{"formula": "hydroxylated β-Ga2O3(010), with 5.8 terminal OH and 5.8 bridging OH per nm²", "case": "reaction O-H* + Sn(tBu)(NMe2)3 → O-Sn(tBu)(NMe2)2* + HNMe2 (first ligand exchange), 1.37 nm² cell", "xc": "RPBE//r²SCAN+rVV10", "remark": "r2SCAN+rVV10 missed its lab check on barriers; includes a rearrangement after desorption; other bonds change too", "overall barrier (largest rise from any state to a later one, desorption included) [eV]": 0.90}
{"formula": "bare Cu(111) surface", "case": "surface Cu atom (bonded to 9 Cu, and to Al of the adsorbate; level with the adsorbate-free surface's top heavy atom; one of 2 alike) beside intact adsorbed AlMe2F, coverage 1.14 per nm²", "xc": "r²SCAN on r²SCAN+rVV10 geometries", "Bader charge of Cu (ground state) [e]": -0.14, "Bader charge of Cu (with the core hole, counting its charge) [e]": 0.36}
{"formula": "cobalt disilicide (CoSi2)", "sg": "Fm-3m", "case": "fluorite-type structure, in biaxial tension in (111), equal strains in the plane, free along its normal", "xc": "r2SCAN", "remark": "past the first instability in r2SCAN", "in-plane normal stress (along [1-10], at the highest stress, positive in tension) [GPa]": 33.3, "in-plane normal stress (perpendicular to [1-10] in the plane, at the highest stress, positive in tension) [GPa]": 33.3, "shortest Si-Si distance (among the unstrained crystal's neighbours, at the highest stress) [Å]": 2.8, "longest Si-Si distance (among the unstrained crystal's neighbours, at the highest stress) [Å]": 3.09, "shortest Co-Si distance (among the unstrained crystal's neighbours, at the highest stress) [Å]": 2.29, "longest Co-Si distance (among the unstrained crystal's neighbours, at the highest stress) [Å]": 2.62}
{"formula": "bare (110) surface of GaAs", "case": "etch step HF(g) → F (on 1 Ga) + H (on 1 As) (HF splitting its H-F bond, starting over Ga and As), 1.35 nm² cell", "xc": "r²SCAN+rVV10", "remark": "not checked against measurements", "adsorption energy before reaction (negative if bound) [eV]": -0.58, "reaction energy (from the separated reactants to the product) [eV]": -0.69, "energy of the same dissociation (from the separated reactants to its lowest product found, which may be bonded otherwise than in the equation) [eV]": -0.93}
{"formula": "interstitial H near the interface of Hf0.5Zr0.5O2/SiO2 on Si(001)", "case": "1.4 Å into the amorphous Hf0.5Zr0.5O2 from interface 3, the second interface of SiO2 with Hf0.5Zr0.5O2, bonded to 1 O at charge +1, bonded to 1 Hf + 1 Zr at charge -1", "xc": "HSE06", "remark": "one site in one model; shallow levels aren't counted", "stable charge with the Fermi level at the VBM of Si [e]": 1, "stable charge with the Fermi level at the CBM of Si [e]": -1}
{"formula": "bulk Y2O3", "sg": "Ia-3", "case": "etch reaction 1/2 Y2O3(s) + 3 HCl(g) + 2 CO(g) → YCl3(CO)2(g) + 1.5 H2O(g)", "xc": "HSE06-D3(BJ)//r²SCAN+rVV10", "remark": "only r2SCAN+rVV10 has a lab check's verdict", "overall reaction energy per atom removed [eV]": 0.05}
{"formula": "substitutional CH on the Se site in freestanding single-layer 1T-PtSe2", "xc": "dielectric-dependent range-separated hybrid r²SCAN", "most stable charge with Fermi level in mid gap [e]": -1, "highest stable charge [e]": 1, "lowest stable charge [e]": -1}
{"formula": "wurtzite MgO with 2 Be for Mg in 16 formula units", "case": "lowest arrangement found, stress-free", "xc": "PBEsol", "remark": "not checked against measurements; the wurtzite cell's phonons weren't tested", "energy relative to the rock-salt phase [meV per formula unit]": 61.0}